Calculated properties

a Ga dangling bond (backed by three As) near the interface of HfO2 on GaAs(110) (1.0 Å into the GaAs from interface 1, the upper (110) face of GaAs against HfO2, total charge +1, reaction: Ga-H + H on an anion → bare Ga + H2) was studied in HISS (remark: one path at one site in one model; not checked against measurements), where its E$_{TS}$ relative to isolated DB⁰ + H$_2$(g) + h⁺ at the GaAs VBM equals -0.72 eV and its E$_{FS}$ relative to isolated DB⁰ + H$_2$(g) + h⁺ at the GaAs VBM equals -1.14 eV.